Calculated properties

Within r2SCAN meta-GGA, Zn(OH)F in Pnma is found to have an electron effective mass along a of 0.39 m_0, an electron effective mass me* along the b direction of 0.40 m_0 and an electron effective mass me* along the c direction of 0.46 m_0.